Calculated properties

1. In2Mo2C in P63/mmc, no. 194, +2% (0001) biaxial strain: DFT-r2SCAN a 3.219 Å, cell length c 19.10 Å, crystallographic density Dx 8.402 g/cm3, average distance from each atom to its closest neighbor 2.418 Å, shortest center-to-vertex distance in the In coordination polyhedron 2.816 Å, distance from In to its farthest first-shell neighbor 3.219 Å